DFT results

compound; space group; case; theory; remark; result
N vacancy close to the GaN(1-100)/Si3N4 interface; -; 1.6 Å into the GaN from interface 2, at a site bonded to 4 Ga, Fermi level at the VBM of GaN, against N2 molecules; HISS; "one site in one model; a charge may be bound only by the small cell; not checked against measurements"; formation energy (charge -3) 16.52 eV
Si3H8/C54-TiSi2(111) (Si termination, C6H6 precoverage 1.7 nm⁻²); -; slab cell with a surface area of 1.82 nm²; optB88-vdW//rev-vdW-DF2; "the same calculation in rev-vdW-DF2 missed its lab check on clean surfaces; a pose with a barely broken bond is lower; an adsorbed state may be short-lived; it may split as it lands"; adsorption energy (negative if bound) -0.76 eV
initially adsorbate-free monoclinic HfO2(-111) after uptake of 6.9 HCl per nm²; -; reaction HCl(g) → HCl(surface, split or whole), 1.31 nm² slab cell; RPBE//r2SCAN+rVV10; "not checked against measurements; a rebuilt layer, which a real surface needn't reach"; mean reaction energy (from 5.3 per nm² up to this coverage) 0.19 eV
SiO2 (amorphous, surface OH: 4.1 nm⁻²); -; band of the umbrella of CH3 bonded to O (2 modes per cell) at the reacting site after the step O-H* + O-Hf(OMe)3* → (O)2Hf(OMe)2* + MeOH (earlier: Hf(OMe)4 monomer binds at O-H and loses OMe as MeOH), 1.5 nm² per periodic cell; PBEsol; "not checked against measurements; one small patch, and a learned potential made the glass; the product may have lower forms"; infrared intensity (per cell, field normal to the surface) 1.5 km/mol
amorphous multicomponent oxide with In, Ga and Zn cations in a mole ratio of 1:1:2; -; "Zn atom (bonded to 4 O; 3.52 Å from the defect) at an O vacancy holding two H (charge 0; as two H on metals; the missing O was bonded to 1 In, 1 Ga and 2 Zn; nearest metals In at 2.1 Å, Zn at 2.1 Å, Zn at 2.1 Å, Ga at 2.5 Å and Zn at 3.4 Å)"; LAK on r2SCAN geometries; "such values missed their lab check; a learned potential made the glass; the sign means little, as η is near 1"; quadrupole coupling C_Q of ⁶⁷Zn -18.8 MHz
Os2Al3; I4/mmm; free-standing 1.5 nm diameter [100] nanowire, modeled as a periodic Al24Os16 cell of 40 atoms; PBEsol on rescaled r2SCAN geometries; "functionals differ widely on its moments; its moments gain little, and may vanish with more k-points"; density of states at the Fermi level 0.567 states/(eV atom)
a single Au adatom on Ge(100)-(2×1), with one H on each dimer atom; -; -; r2SCAN+rVV10; "this method missed its lab check on barriers; the search for paths was incomplete; the adatom is metastable, as it's lower once it enters or rearranges the surface; it may sink or react before it hops; it has partly or wholly broken a bond of the surface"; "hopping diffusion barrier in the easiest direction 0.773 eV; hopping diffusion barrier in the second easiest direction 0.816 eV"
reaction Al(CH3)3(g) + 1/3 [CuCl]3(g) → Cu(s) + Al(CH3)2Cl(g) + CH3(g); -; -; rev-vdW-DF2; this method missed its lab check, putting depositions too far uphill; "electronic reaction energy 0.36 eV; reaction free energy with each gas at 1 bar (200 °C) -0.12 eV; reaction free energy with each gas at 1 bar (300 °C) -0.21 eV; reaction free energy with each gas at 1 bar (400 °C) -0.30 eV"
(100)-oriented Si0.5Ge0.5 with a 2×1 surface whose dimer atoms each carry one H; -; "etch step (*Ge)GeH3 + *Ge-H → *Ge + *Ge + GeH4(g) (GeH4 leaving, with a neighbour's H; once the site has reacted with 2 H2), A_cell = 1.22 nm²"; HSE06-D3(BJ)//r2SCAN+rVV10; "r2SCAN+rVV10 missed its lab check on barriers; may include the relief of strain in an etched pit; one random arrangement of the alloy"; reverse barrier (from the adsorbed products) 0.50 eV
amorphous multicomponent oxide with In, Ga and Zn cations in a mole ratio of 3:2:1; -; O atom (neighbours Ga at 1.90 Å (which has 5 O), Zn at 1.97 Å (4 O), In at 2.19 Å (6 O), In at 2.23 Å (6 O)), no defects, quench #8, broadening = 1 eV, energy calibrated to expt. ZnO peak; r2SCAN with a full core hole; "not checked against measurements; a learned potential made the glass"; "peak cross-section of the O K-edge absorption (1st of 3 peaks) 1.43 Mb; peak cross-section of the O K-edge absorption (2nd of 3 peaks) 0.84 Mb; peak cross-section of the O K-edge absorption (3rd of 3 peaks) 0.66 Mb"
4H-SiC; P63mc; Cl on C's site next to P on Si's site, 4H polytype, charge +1, Cs symmetry, local vibrational mode: the 2nd highest of 3, mostly of atoms other than the defect's P, in a phonon gap; r2SCAN; its lab check passed, but had no case like this; "harmonic wavenumber 673 cm-1; harmonic wavenumber (¹³C in place of ¹²C at a C 1.81 Å from the defect's P) 656 cm-1"
AlN (aluminum nitride); F-43m; cleavage on the (110) plane, interlayer spacing 1.54 Å at the cut, mixed Al/N termination on both faces; r2SCAN; -; "traction (at a rigid opening of 0.15 Å) 26.7 GPa; traction (at a rigid opening of 0.3 Å) 40.3 GPa; traction (at a rigid opening of 0.45 Å) 45.4 GPa; traction (at a rigid opening of 0.52 Å) 45.8 GPa; traction (at a rigid opening of 0.6 Å) 45.4 GPa; traction (at a rigid opening of 0.8 Å) 41.1 GPa"
a-In-Zn-O (cation ratio In:Zn = 2:1); -; "O atom (of a hydroxyl; neighbours Zn at 2.12 Å (which has 4 O), In at 2.13 Å (5 O), In at 2.25 Å (6 O); H at 1.023 Å; 1.02 Å from the defect) at interstitial H (charge +1; as a hydroxyl; nearest metals In at 2.6 Å, In at 2.7 Å, In at 2.7 Å, Zn at 2.8 Å and In at 2.9 Å), broadened by 1 eV, energy scale aligned to the experimental peak of ZnO"; r2SCAN with half a core hole; "not checked against measurements; a learned potential made the glass; includes a lasting rearrangement of the glass"; "peak cross-section of the O K-edge absorption (1st of 2 peaks) 0.94 Mb; peak cross-section of the O K-edge absorption (2nd of 2 peaks) 1.20 Mb"
exchange reaction PtCl2(CO)2(g) + Al(N(CH3)2)3(g) → Pt(N(CH3)2)Cl(CO)2(g) + Al(N(CH3)2)2Cl(g); -; -; collision-limit rate theory on PBE0-D3(BJ)//ωB97X-D3(BJ); "not checked against measurements; no saddle was found, and the real rate may be far lower; one step's saddle wasn't found in DFT; the pair may be trapped as a complex"; "log10 of an upper bound on the rate constant in cm³ molecule⁻¹ s⁻¹ (100 °C, high-pressure limit) -9.7; log10 of an upper bound on the rate constant in cm³ molecule⁻¹ s⁻¹ (200 °C, high-pressure limit) -9.7; log10 of an upper bound on the rate constant in cm³ molecule⁻¹ s⁻¹ (300 °C, high-pressure limit) -9.7; log10 of an upper bound on the rate constant in cm³ molecule⁻¹ s⁻¹ (400 °C, high-pressure limit) -9.6"
SiH2I2(ads) → SiH2I(ads) + I(ads) on Si-terminated TaSi2(10-12), CH3-precovered at 7.9 nm⁻²; -; slab cell with a surface area of 1.53 nm²; harmonic transition-state theory on r2SCAN+rVV10//rev-vdW-DF2; "the same calculation in rev-vdW-DF2 missed its lab check on clean surfaces' barriers; the surface itself rearranges; an adsorbed state may be short-lived; the layer rearranges into a higher form than its reference, and a lower one may exist; the layer has a lower arrangement that the search missed; a lower path, on which other bonds change too, may exist; the barrier may be too low, as DFT didn't follow the whole path"; log10 of the backward rate constant in s⁻¹ (300 °C, per site at unit coverages) -11.6
gaseous CoCp(CO)(CNMe); -; name: carbonyl(cyclopentadienyl)(methyl isocyanide)cobalt; r2SCAN-D4//ωB97X-D3(BJ); "not checked against measurements; the double hybrid and the other functionals disagree"; "adiabatic ionization energy 6.37 eV; adiabatic electron affinity 0.26 eV"
the aqueous equilibrium [Cu(C6H4N3)(H2O)] + C6H4N3⁻ ⇌ [Cu(C6H4N3)2]⁻ + H2O; -; ligand, in any protonation state: benzotriazole; r2SCAN-D4/SMD//B3LYP-D4 with 12 explicit outer waters; "the same calculation in ωB97M-V/SMD missed its lab check; the method's mean absolute error on like measurements is 2.9 log units"; log10 of the binding constant at 25 °C 6.1
Ta4N3; I4/mmm; In_i, rock-salt (B1) derivative with ordered vacancies; RPBE on r2SCAN geometries; not checked against measurements; solution energy (against bulk In) 8.66 eV
amorphous multicomponent oxide with In, Ga and Zn cations in a mole ratio of 2:1:3; -; "Ga atom (bonded to 4 O; 2.91 Å from the defect) at an O vacancy holding one H (charge -1; as H on metal; the missing O was bonded to 2 In and 2 Zn; nearest metals In at 1.4 Å, In at 2.3 Å, Zn at 2.4 Å, Zn at 3.1 Å and Zn at 3.1 Å)"; r2SCAN; "not checked against measurements; a learned potential made the glass; it may ionize in a larger cell; metals trap two of the electrons, and in HSE06 such forms are almost never as stable as charge +1; without the cell's charged background, about 0.2 eV higher per unit of positive charge; with the core hole its sign may differ"; "initial-state Ga 1s binding-energy shift (relative to its element's mean in the defect-free film) 0.32 eV; initial-state Ga 1s binding-energy shift (relative to the same atom without the defect) 0.00 eV"
bare Co(0001) surface; -; "Mo atom (in Cl2Mo; bonded to 2 Cl, and to 4 Co of the surface) of the adsorbed product of the step MoCl3* → MoCl2* + Cl* (earlier: MoCl5 dissociates at its bond to Cl, then the fragment gives Cl to the face), coverage 1.19 × 10¹⁴ cm⁻²"; PBEsol ΔSCF on r2SCAN+rVV10 geometries; "not checked against measurements; the product may have lower forms; about the mean of a spin-split line; less sure for a transition metal in a compound"; core-level Mo 3d5/2 binding-energy shift (relative to Mo bonded to 6 C in gaseous hexacarbonylmolybdenum, after adding the adsorbate-free surface's work function) -1.57 eV
GaSb; F-43m; recoiling Sb atom, bonded to 4 Ga, 144-atom cell at 0 K, kicked along [-0.2 -1 -0.57], 29° from pointing at a bonded neighbour, on a line that passes 1.3 Å from the Ga atom 2.3 Å ahead, one trajectory after a recoil of 14.3 eV; r2SCAN molecular dynamics; -; "potential energy over the perfect crystal's (at 78.31 fs) 7.06 eV; potential energy over the perfect crystal's (at 115.21 fs) 9.80 eV; potential energy over the perfect crystal's (at 175.62 fs) 11.41 eV; potential energy over the perfect crystal's (at 258.12 fs) 11.56 eV; potential energy over the perfect crystal's (at 385.62 fs) 8.98 eV; potential energy over the perfect crystal's (at 573.12 fs) 8.23 eV"
GaN (gallium nitride); P6_3mc; recoiling N atom, wurtzite, PKA bonded to 4 Ga, 192-atom supercell at 0 K, recoil direction [0.11 0.08 -0.19 -1], 10° from the direction to a bonded neighbor, impact parameter 0.3 Å with the Ga atom 1.9 Å ahead, single trajectory at a PKA energy of 32.6 eV; RPBE on r2SCAN geometries; not checked against measurements; potential energy over the perfect crystal's (at the trajectory's highest frame) 25.83 eV
Ti monomer at a B step, the kind with triangular microfacets, on Ti(0001); -; -; r2SCAN+rVV10; "this method missed its lab check on metal adatoms; functionals disagree on its spin"; adsorption energy at the step's foot, from the free atom (negative if bound) -4.748 eV
amorphous multicomponent oxide with In, Ga and Zn cations in a mole ratio of 5:1:6; -; "Zn atom (bonded to 3 O; to 4 O without the defect; 1.68 Å from the defect) at an O vacancy (charge 0; the missing O was bonded to 2 In and 2 Zn; nearest metals In at 1.7 Å, Zn at 1.7 Å, In at 2.4 Å, Zn at 2.7 Å and Zn at 3.1 Å)"; LAK on r2SCAN geometries; "such values missed their lab check; a learned potential made the glass"; quadrupole coupling C_Q of ⁶⁷Zn 28.9 MHz